First-principles data

compound; system; method; remark; log10(A / s⁻¹) for the reaction from the adsorbed state at 250 °C; log10(k/s⁻¹) from the adsorbed state at 250 °C
clean (100) surface of TiN; "reaction [C2H3O2]* + RuCpEt(CO)2 → [C2H3O2]Ru(C5H5)Et(CO)* + CO (RuCpEt(CO)2 = dicarbonyl(cyclopentadienyl)(ethyl)ruthenium) at a full inhibitor layer of acetic acid (bound by AcOH → C2H3O2* + ½ H2; 5.6 per nm²), at a gas pressure of 10 Pa, in a 1.78 nm² simulation cell"; transition-state theory on r²SCAN+rVV10; "not checked against measurements; from a constrained structure, not a true saddle; with estimated vibrations"; 12.0; -36.9
clean (0001) surface of ruthenium; "reaction C5H7N2* + H2O → IMe + OH* at a full inhibitor layer of 1,3-dimethylimidazol-2-ylidene (bound by IMe → C5H7N2* + ½ H2; 3.8 per nm²), at a gas pressure of 10 Pa, in a 1.57 nm² simulation cell"; transition-state theory on r²SCAN+rVV10; "this method missed its lab check on layers' densities and losses; may be too slow, as its settled product isn't used; with estimated vibrations"; 11.6; 0.6
amorphous MoO3 with 4.1 OH per nm² (a model of molybdenum's native oxide); "reaction O-[C6H11]* + Ru(EtCp)2 → O-Ru(EtCp)* + [C6H11]EtCp (Ru(EtCp)2 = bis(ethylcyclopentadienyl)ruthenium) at a full inhibitor layer of 3-hexyne (bound by hexyne + H* → C6H11*; 2.7 per nm²), less one molecule per cell,, 1.46 nm² cell, gas at 10 Pa"; transition-state theory on r²SCAN+rVV10; "not checked against measurements; one patch of a glass that a learned potential made; with estimated vibrations"; 13.2; -20.7
W(110) with a (2×1) overlayer of 0.5 ML O in threefold hollow sites; "reaction [C6H5N]H* + Ru(EtCp)2 → [C6H5N]Ru(EtCp)* + EtCpH (Ru(EtCp)2 = bis(ethylcyclopentadienyl)ruthenium) at a full inhibitor layer of aniline (bound by aniline → C6H6N* + ½ H2; 3.5 per nm²), at a gas pressure of 10 Pa, in a 1.70 nm² simulation cell"; transition-state theory on r²SCAN+rVV10; "not checked against measurements; from a constrained structure, not a true saddle; with estimated vibrations"; 13.5; -40.2
a-HfO2 (6.7 OH/nm²); "reaction O-H* + HfCpCl3 → O-Hf(C5H5)Cl2* + HCl (HfCpCl3 = trichloro(cyclopentadienyl)hafnium) at a full inhibitor layer of acetic acid (bound by AcOH + OH* → C2H3O2* + H2O; 6.7 per nm²), less one molecule per cell,, at a gas pressure of 10 Pa, in a 1.19 nm² simulation cell"; transition-state theory on r²SCAN+rVV10; "not checked against measurements; a surface atom is drawn up, over an unknown barrier; from a constrained structure, not a true saddle; one patch of a glass that a learned potential made; with estimated vibrations"; 12.1; -10.6
clean (111) surface of copper; "reaction Ru(PhEt)(Et-chd) → Ru(PhEt)* + Et-chd* (Ru(PhEt)(Et-chd) = (1-ethyl-1,4-cyclohexadiene)(ethylbenzene)ruthenium) at a full inhibitor layer of acetic acid (bound by AcOH → C2H3O2* + ½ H2; 6.7 per nm²), less one molecule per cell,, at a gas pressure of 10 Pa, in a 1.48 nm² simulation cell"; transition-state theory on r²SCAN+rVV10; "not checked against measurements; a surface atom is drawn up, over an unknown barrier; from a constrained structure, not a true saddle; the inhibitors move aside, over an unknown barrier; with estimated vibrations"; 15.9; -15.3
a-SiO2 (4.1 OH/nm²); "reaction O-[C5H10F3Si]* + Ru(EtCp)2 → O-Ru(EtCp)* + [C5H10F3Si]EtCp (Ru(EtCp)2 = bis(ethylcyclopentadienyl)ruthenium) at a full inhibitor layer of (dimethylamino)dimethyl(3,3,3-trifluoropropyl)silane (bound by SiMe2(C2H4CF3)(NMe2) + H* → SiC5H10F3* + C2H7N; 2.1 per nm²), less one molecule per cell,, at a gas pressure of 10 Pa, in a 1.45 nm² simulation cell"; transition-state theory on r²SCAN+rVV10; "not checked against measurements; a higher saddle may lie on the way; an unconfirmed saddle; one patch of a glass that a learned potential made; the slab has a lower form; with estimated vibrations"; 11.1; -26.3
amorphous RuO2 film on Ru(0001) bearing 3.8 OH/nm² (model of the native oxide on Ru); "reaction hexyne → C6H10* (in which its C bonds to the surface's O; hexyne = 3-hexyne), at a gas pressure of 10 Pa, in a 1.57 nm² simulation cell"; transition-state theory on r²SCAN+rVV10; "this method missed its lab check on sticking probabilities; one patch of a glass that a learned potential made; with estimated vibrations"; 14.0; 2.5